DFT results

Calculations on Mn9Si2Ge in P-3m1 with vdW-DF-C09 (remark: doubtful: it includes the strain energy of another functional's geometry) yield an energy of mixing from Mn3Ge and Mn3Si in the Pm-3m structure of 52.05 meV/atom.